Calculated properties

[r2SCAN] Mg substituting for Al at the (112)[1-10] symmetric tilt grain boundary in θ-CuAl2, substituting for Al 2.0 Å from the boundary plane, one solute atom per 0.83 nm² (remark: not checked against measurements): impurity segregation energy with respect to a substitutional lattice site in bulk CuAl2 (negative if bound) = -0.20 eV